{"compound": "rhombohedral Pb3SiGe2Cl18", "space_group": "R32", "method": "DFT-LDA", "remark": "doubtful: it includes the strain energy of another functional's geometry", "PbGeCl6–PbSiCl6 mixing energy (P312 endmembers as reference) [meV atom⁻¹]": 0.020}